DFT results

With vdW-DF-cx, we obtain for neutral Liᵢ in TaSi₃C₄ (Amm2, no. 38) (simulation box of 32 atoms) a D(E) averaged from about 0.4 eV below to about 0.4 eV above E_F of 0.276 states/eV per atom.

With DFT (r2SCAN), we obtain for neutral V_Se in a sheet of Bi₂S₂Se (simulation box of 35 atoms) an E_vac − E_VBM of 5.6 eV.

Calculations on Zr_Hf in Sc₃HfPd₄ (R3̄m, no. 166) (on 1 of 4 sublattice sites) with hybrid DFT (HSE06) yield a D(E) averaged from about 0.4 eV below to about 0.4 eV above E_F of 0.534 states/eV per atom.

With DFT (r2SCAN), we obtain for a film, in (100) orientation, of Ru₂Co₃ (slab thickness ca. 11 Å, Miller indices {211} in the underlying cubic lattice, Cu substitution at the outermost Ru positions) (remark: doubtful) a work function φ of 4.7 eV.

Calculations on Zn substituting for Al in Ir7Al (Fm-3m) (1 in 4) with PET-MAD-S 1.6 (machine-learned potential) yield a substitution energy E_sub of 1.4 eV.

With hybrid DFT (HSE06), we obtain for K₂CdGeO₄ (I4̄, no. 82) a theoretical smallest direct gap of 4.091 eV.

Calculations on Pd8GaTe2 (P-1) with DFT (r2SCAN) yield a theoretical band gap E_g of 0.0 eV.

With hybrid DFT (HSE06), we obtain for a (0 1 0)-oriented YHOS surface (P2₁/m, no. 11) (film 5.8 angstroms in thickness) a theoretical smallest direct gap of 3.842 eV.

With rMS-RPBEl, we obtain for a (1 1 0)-oriented ScFeAl₂ surface (P4/mmm, no. 123) (film 6.2 angstroms in thickness) a net magnetic moment μ of 0.6 μB per atom.

With DFT-PBEsol, we obtain for the (110) surface of Sc2Cu2Sn (Cmmm) (11.9 Å film) a D(E) averaged from about 0.2 eV below to about 0.2 eV above E_F of 0.778 states/eV per atom.

Calculations on Pb_Al (8-fold site) in RhCo₂NiAl₄ (R3̄m, no. 166) (25% Pb-doped) with optB86b-vdW yield a D(E) averaged from about 0.4 eV below to about 0.4 eV above E_F of 0.610 states/eV per atom, a total magnetic moment per cell of 0.001 μ_B and a maximum spin magnetic moment on a single atom of 0.000 μ_B.

With DFT (r2SCAN), we obtain for Fe₂Co₃Pd₃ (P4̄m2, no. 115) a lattice parameter along the a axis of 3.742 angstrom and a length of lattice vector c of 7.328 angstrom.

With hybrid DFT (HSE06), we obtain for Ba₄TiSn₃S₁₂ (I4mm, no. 107) a theoretical band gap E_g of 0.0 eV.

Calculations on a (1 0 0)-oriented AgVF₆ surface (C2/m, no. 12) (film 11.8 angstroms in thickness) with DFT-PBEsol yield a γ_surf of 0.1 J m-2.

With DFT-PBEsol, we obtain for a (0 0 1)-oriented TiBi₄ surface (C2/c, no. 15) (film 6.8 angstroms in thickness) a conduction band minimum below the vacuum level of 4.3 eV.

Calculations on a (1 1 0)-oriented MgPtIn surface (I4mm, no. 107) (film 14.7 angstroms in thickness) with r2SCAN+SOC yield a work function φ of 4.3 eV.